{"formula": "Ge1 Nb1 Pt1", "sg": "P2_1/m, no. 11", "case": "neutral missing Nb atom (next to 5 Ge and 5 Pt), 36 atoms/cell", "xc": "GGA-PBEsol", "density of states N(E) averaged over approximately E_F ± 0.4 eV [states/eV per atom]": 0.572}
{"formula": "Sn1 Te8 Ti1 Zr2", "sg": "P2/m, no. 10", "xc": "DFT-LDA", "density of states N(E) averaged over approximately E_F ± 0.4 eV [states/eV per atom]": 0.449}